{"formula": "ordered Sc0.125In0.125Al0.75N", "sg": "Cm", "xc": "WC", "remark": "doubtful: it includes the strain energy of another functional's geometry", "mixing energy relative to InAl3N4 and ScAl3N4 in the P3m1 structure [meV atom⁻¹]": -6.611}